Computed values

crystal  symmetry  system  method  remark  result
YB  R-3m  neutral Y self-interstitial, B-rich environment, 28 atoms per supercell  SG4  doubtful: it includes the strain energy of another functional's geometry  formation energy E_f 5.01 eV
Nb4VGa3(101) slab  I4/mcm  11.1 Å thick film  GGA-PBEsol  -  DOS within ~0.2 eV of EF 0.893 states/eV per atom
LaNiAl4Ge2(10-10) slab  R-3m  3.6 Å thick film  HSE  -  calculated band gap 0.00 eV
CePd2In(10-10) slab  P6_3/mmc  8.0 Å thick film  HSE12s  doubtful  work function 3.37 eV
Hf4NiSi(101) slab  P4/mcc  6.0 Å thick film  r²SCAN  -  DOS within ~0.2 eV of EF 0.964 states/eV per atom
4H(a)-tantalum diselenide  -  I at the Se position (site 1 of 4), on 1 of 24 sublattice sites  SCAN+rVV10  doubtful: it includes the strain energy of another functional's geometry  substitution energy 0.19 eV
Ba3Mg4La  P4/mmm  (110) surface, 8.8 Å film  r²SCAN+D3(BJ)-ATM  -  work function 2.68 eV
Ba4AgZn  P4/mmm  Mg at the Zn position, on 1 of 4 sublattice sites  GGA-PBEsol  -  substitution energy 0.39 eV
In3Al3GaP2As5  Cm  -  DFT-LDA  -  calculated band gap 0.71 eV
La5PSe4  I4/mmm  neutral P interstitial, 30-atom cell  GGA-PBEsol  -  DOS within ~0.4 eV of EF 0.414 states/eV per atom
rock salt scandium monoselenide  -  C at the Se position, on 1 of 16 sublattice sites  DFT-LDA  doubtful: it includes the strain energy of another functional's geometry  substitution energy 1.55 eV
Mg2VO4  Fd-3m  Cu substituting for Mg, 1 in 8  GGA-PBEsol  -  cell length a 8.325 Å; average of the 6 shortest interatomic distances from the doping site 2.133 Å; per-atom volume change ΔV/V0 -0.097 %